DFT results

r²SCAN run on PtPd₂Ge₄ (112̄0) surface (R3̄m, no. 166), thickness t = 3.9 Å finished: density of states within about 0.2 eV of the Fermi energy = 0.582 states/eV per atom
LDA run on TiMoSn (110) surface (I4/mmm, no. 139), thickness t = 8.9 Å finished: density of states within about 0.2 eV of the Fermi energy = 0.979 states/eV per atom
r²SCAN run on ThCd2 (P6/mmm), (10-11) surface, 8.0 Å film finished: density of states within about 0.2 eV of the Fermi energy = 0.812 states/eV per atom
HSE run on L12-ordered AgCu₃ finished: density of states within about 0.2 eV of the Fermi energy = 0.265 states/eV per atom